At the B3LYP-D4/C-PCM level, the first intermediate in the cleavage of the Si–Sn bond of the SiGeSn cluster model Si(OH)3-SnH3 by OH⁻ in water (3 further explicit waters, etchant at 1 mol/L, associative path; at this point: adduct) shows an interatomic distance r(Si-Sn) for the bond to the departing group of 2.624 Å.

At the B3LYP-D4/C-PCM level, the first transition state encountered when aqueous F⁻ breaks the Si-Sn bond of SiH2(OH)-SnH3 (a cluster representing SiGeSn) (3 further explicit waters, etchant at 1 mol/L, direct path with no adduct; at this point: Si-F forms and Si-Sn breaks) shows an interatomic distance r(Si-Sn) for the bond to the departing group of 2.620 Å, an imaginary frequency (absolute value) of 132 cm^-1, a forming Si–F bond distance of 2.358 Å and a forming bond–leaving group bond angle of 178 degrees.

According to B3LYP-D4/C-PCM, the third intermediate in the aqueous cleavage of the Si-Sn bond of SiF3-SnH3 (a cluster model of SiGeSn) by OH⁻ (3 further explicit waters, etchant at 1 mol/L, associative path; at this point: with the bond broken and a new group on the center) has an interatomic distance r(Si-Sn) for the bond to the departing group of 5.473 Å.

According to B3LYP-D4/C-PCM, the second intermediate in the aqueous cleavage of the Si-Sn bond of SiH2(OH)-SnH3 (a cluster model of SiGeSn) by HF2⁻ (3 further explicit waters, etchant at 1 mol/L, direct path with no adduct; at this point: with the bond broken and a new group on the center) has an interatomic distance r(Si-Sn) for the bond to the departing group of 4.909 Å.

At the B3LYP-D4/C-PCM level, the fifth transition state in the aqueous oxidation of the Si-Sn bond of SiF3-SnH3 (a cluster model of SiGeSn) by HO2⁻ (3 further explicit waters, etchant at 1 mol/L, multistep oxidation; at this point: H transfer) shows an interatomic distance r(Si-Sn) for the bond to the departing group of 4.530 Å and an imaginary frequency (absolute value) of 360 cm^-1.

At the B3LYP-D4/C-PCM level, the first transition state in the aqueous cleavage of the Si-Sn bond of SiH2(OH)-SnH3 (a cluster model of SiGeSn) by HF2⁻ (3 further explicit waters, etchant at 1 mol/L, direct path with no adduct; at this point: Si-F forms, Si-Sn breaks and 2 H transfers) shows an interatomic distance r(Si-Sn) for the bond to the departing group of 2.634 Å, an imaginary frequency (absolute value) of 255 cm^-1, a forming Si–F bond distance of 2.340 Å and a forming bond–leaving group bond angle of 175 degrees.

At the B3LYP-D4/C-PCM level, the second transition state in the aqueous oxidation of the Si-Sn bond of Si(OH)3-SnH3 (a cluster model of SiGeSn) by peracetic acid (3 further explicit waters, etchant at 1 mol/L, multistep oxidation; at this point: Si-Sn breaks and H transfer) shows an interatomic distance r(Si-Sn) for the bond to the departing group of 3.159 Å and an imaginary frequency (absolute value) of 105 cm^-1.

According to B3LYP-D4/C-PCM, the sixth intermediate in the aqueous oxidation of the Si-Sn bond of SiF3-SnH3 (a cluster model of SiGeSn) by HO2⁻ (3 further explicit waters, etchant at 1 mol/L, multistep oxidation; at this point: adduct) has an interatomic distance r(Si-Sn) for the bond to the departing group of 2.654 Å.

At the B3LYP-D4/C-PCM level, the first transition state in the aqueous oxidation of the Si-Sn bond of Si(OH)3-SnH3 (a cluster model of SiGeSn) by peracetic acid (3 further explicit waters, etchant at 1 mol/L, multistep oxidation; at this point: Si-O forms) shows an interatomic distance r(Si-Sn) for the bond to the departing group of 2.630 Å, an imaginary frequency (absolute value) of 127 cm^-1, a forming Si–O bond distance of 2.211 Å and a forming bond–leaving group bond angle of 176 degrees.

At the B3LYP-D4/C-PCM level, the first intermediate in the cleavage of the Si–Sn bond of the SiGeSn cluster model SiH3-SnH3 by HF2⁻ in water (3 further explicit waters, etchant at 1 mol/L, associative path; at this point: adduct) shows an interatomic distance r(Si-Sn) for the bond to the departing group of 3.139 Å, a length of the new Si-F bond of 1.706 Å and a ∠(new bond, bond to LG) of 178 degrees.

At the B3LYP-D4/C-PCM level, the first activated complex formed as HF splits the silicon–tin bond of SiH3-SnH3 (a cluster mimicking SiGeSn) in aqueous solution (3 further explicit waters, etchant at 1 mol/L, associative path; at this point: Si-F forms and 2 H transfers) shows an interatomic distance r(Si-Sn) for the bond to the departing group of 2.745 Å, an imaginary frequency (absolute value) of 300 cm^-1, a forming Si–F bond distance of 1.896 Å and a forming bond–leaving group bond angle of 180 degrees.

At the B3LYP-D4/C-PCM level, the second intermediate in the aqueous cleavage of the Si-Sn bond of Si(OH)3-SnH3 (a cluster model of SiGeSn) by F⁻ (3 further explicit waters, etchant at 1 mol/L, associative path; at this point: with the bond broken and a new group on the center) shows an interatomic distance r(Si-Sn) for the bond to the departing group of 4.886 Å, a length of the new Si-F bond of 1.611 Å and a ∠(new bond, bond to LG) of 157 degrees.

According to B3LYP-D4/C-PCM, the second transition state in the aqueous oxidation of the Si-Sn bond of SiF3-SnH3 (a cluster model of SiGeSn) by H2O2 (3 further explicit waters, etchant at 1 mol/L, multistep oxidation; at this point: Sn-O forms, Si-Sn breaks, O-O breaks and H transfer) has an interatomic distance r(Si-Sn) for the bond to the departing group of 2.613 Å and an imaginary frequency (absolute value) of 67 cm^-1.

According to B3LYP-D4/C-PCM, the first intermediate in the aqueous cleavage of the Si-Sn bond of SiF3-SnH3 (a cluster model of SiGeSn) by F⁻ (3 further explicit waters, etchant at 1 mol/L, associative path; at this point: adduct) has an interatomic distance r(Si-Sn) for the bond to the departing group of 2.584 Å.

According to B3LYP-D4/C-PCM, the first intermediate in the cleavage of the Si–Sn bond of the SiGeSn cluster model SiH2(OH)-SnH3 by OH⁻ in water (3 further explicit waters, etchant at 1 mol/L, associative path; at this point: adduct) has an interatomic distance r(Si-Sn) for the bond to the departing group of 2.628 Å.

At the B3LYP-D4/C-PCM level, the third intermediate in the aqueous cleavage of the Si-Sn bond of SiH2(OH)-SnH3 (a cluster model of SiGeSn) by HF (3 further explicit waters, etchant at 1 mol/L, associative path; at this point: with the bond broken and a new group on the center) shows an interatomic distance r(Si-Sn) for the bond to the departing group of 5.007 Å, a length of the new Si-F bond of 1.635 Å and a ∠(new bond, bond to LG) of 89 degrees.

At the B3LYP-D4/C-PCM level, the third transition state in the aqueous cleavage of the Si-Sn bond of SiF3-SnH3 (a cluster model of SiGeSn) by water (3 further explicit waters, in pure water, associative path; at this point: Si-Sn breaks) shows an interatomic distance r(Si-Sn) for the bond to the departing group of 3.159 Å and an imaginary frequency (absolute value) of 93 cm^-1.

At the B3LYP-D4/C-PCM level, the first transition state in the aqueous oxidation of the Si-Sn bond of SiH2(OH)-SnH3 (a cluster model of SiGeSn) by peracetic acid (3 further explicit waters, etchant at 1 mol/L, multistep oxidation; at this point: Si-O forms and 2 H transfers) shows an interatomic distance r(Si-Sn) for the bond to the departing group of 2.623 Å, an imaginary frequency (absolute value) of 477 cm^-1, a forming Si–O bond distance of 1.970 Å and a forming bond–leaving group bond angle of 80 degrees.

At the B3LYP-D4/C-PCM level, the second transition state for Si–Sn bond cleavage by aqueous F⁻ in the SiGeSn cluster model SiH2(OH)-SnH3 (3 further explicit waters, etchant at 1 mol/L, direct path with no adduct; at this point: H transfer) shows an interatomic distance r(Si-Sn) for the bond to the departing group of 4.307 Å and an imaginary frequency (absolute value) of 1210 cm^-1.

According to B3LYP-D4/C-PCM, the first intermediate in the aqueous cleavage of the Si-Sn bond of SiF3-SnH3 (a cluster model of SiGeSn) by HF2⁻ (3 further explicit waters, etchant at 1 mol/L, associative path; at this point: adduct) has an interatomic distance r(Si-Sn) for the bond to the departing group of 2.583 Å.